Computed values

[AM05] Ni₄W (I4/m), +3% biaxial strain in the (110) plane, other dimensions held: density of states within about 0.2 eV of the Fermi level = 1.032 states/eV per atom
[TM] Ni₄PtFe₃ (C2/m), -3% biaxial strain in the (010) plane: density of states within about 0.2 eV of the Fermi level = 0.654 states/eV per atom, spin polarisation near the Fermi level = -51.39 %, largest spin moment on one atom = 2.803 μB
[DFT-PBEsol] Al₃Ru₅ (Cmmm) (remark: not the ground state): density of states within about 0.2 eV of the Fermi level = 0.811 states/eV per atom, spin polarisation near the Fermi level = 15.07 %, largest spin moment on one atom = 1.141 μB
[LAK] Al₃Cd₄MgBa₂ (P-4m2): density of states within about 0.2 eV of the Fermi level = 0.571 states/eV per atom
[DFT-r2SCAN] Ni₄PtFe (Cmmm), +1.5% biaxial strain in the (100) plane: density of states within about 0.2 eV of the Fermi level = 0.752 states/eV per atom, spin polarisation near the Fermi level = -58.82 %, largest spin moment on one atom = 3.259 μB, energy relative to the unstrained cell = 3.890 meV/atom, mean in-plane stress, positive in tension = 3.542 GPa
[DFT-HSE06] Al₃Co₅ (P3m1): density of states within about 0.2 eV of the Fermi level = 0.322 states/eV per atom, spin polarisation near the Fermi level = -14.28 %, largest spin moment on one atom = 2.208 μB
[mBEEF] C15 Co₂Y, +1.6% biaxial strain in the (111) plane, other dimensions held: density of states within about 0.2 eV of the Fermi level = 0.757 states/eV per atom, spin polarisation near the Fermi level = -56.73 %, largest spin moment on one atom = 1.290 μB
[OFR2] IrBa₂O₄ (I4/mmm): density of states within about 0.2 eV of the Fermi level = 0.539 states/eV per atom
[DFT-PBEsol] Sn₂Ag₅Cu (Pm), -1.5% uniaxial strain along [001], other dimensions held: density of states within about 0.2 eV of the Fermi level = 0.258 states/eV per atom
[DFT-PBEsol] Co4PdPt3 (Cm): density of states within about 0.2 eV of the Fermi level = 0.948 states/eV per atom, spin polarisation near the Fermi level = -70.14 %, largest spin moment on one atom = 1.902 μB
[DFT-HSE06] Pt₂Nb (Fd-3m): density of states within about 0.2 eV of the Fermi level = 1.042 states/eV per atom, shear modulus (Hill average) = 118.8 GPa, Young's modulus (Hill average) = 310.4 GPa, elastic constant C11 = 376.6 GPa, elastic constant C12 = 213.5 GPa, elastic constant C44 = 152.7 GPa
[MS1] Al₅Cu₂Ni₂Co (P4mm): density of states within about 0.2 eV of the Fermi level = 0.282 states/eV per atom, spin polarisation near the Fermi level = 0.69 %, largest spin moment on one atom = 0.883 μB